Ca2ZrRuO6 (P4/mmm)
functional: GGA-PBEsol
remark: not the ground state
formation energy from the elements: -2.49 eV per atom

ReSTe (R3m)
functional: r²SCAN+rVV10
remark: doubtful: it includes the strain energy of another functional's geometry
formation energy from the elements: -0.07 eV per atom

SnGe2Si3N8 (Pm)
functional: optB88-vdW
remark: doubtful: it includes the strain energy of another functional's geometry
formation energy from the elements: -0.51 eV per atom

AlBNP (P3m1)
functional: GGA-PBEsol
formation energy from the elements: -0.82 eV per atom

PbGeHf2O6 (P4/mmm)
functional: GGA-PBEsol
formation energy from the elements: -2.41 eV per atom

VMo3C2 (Pc)
functional: GGA-PBEsol
formation energy from the elements: -0.31 eV per atom

SrWO4 (I41/amd)
functional: r²SCAN
formation energy from the elements: -2.84 eV per atom
experimental value: SrWO4 (I41/a): formation enthalpy = -1621.3 kJ/mol, or -2.8006 eV/atom (298 K)

NdNi2Bi2 (P4/nmm)
functional: GGA-PBE
formation energy from the elements: -0.33 eV per atom

Ge3PbC4 (P3m1)
functional: GGA-PBEsol
remark: doubtful: it includes the strain energy of another functional's geometry
formation energy from the elements: 1.23 eV per atom

GeSi2O6 (C2)
functional: SevenNet-l3i5 (machine-learned potential)
formation energy from the elements: -2.39 eV per atom

Cd2SSe (R3m)
functional: LDA
remark: doubtful: it includes the strain energy of another functional's geometry
formation energy from the elements: -0.60 eV per atom

Zn5Se4Te (I-4m2)
functional: PET-OMAD-S (machine-learned potential)
formation energy from the elements: -0.61 eV per atom

TiV2WN4 (Pmm2)
functional: WC
remark: doubtful: it includes the strain energy of another functional's geometry
formation energy from the elements: -1.53 eV per atom

Ba2TaSnO6 (P4/mmm)
functional: MACE-MPA-0 (machine-learned potential)
formation energy from the elements: -2.70 eV per atom

La2CdSi (Amm2)
functional: PET-OMAD-S (machine-learned potential)
formation energy from the elements: -0.49 eV per atom

Tl2AgTiF6 (Fm-3m)
functional: SevenNet-l3i5 (machine-learned potential)
formation energy from the elements: -2.30 eV per atom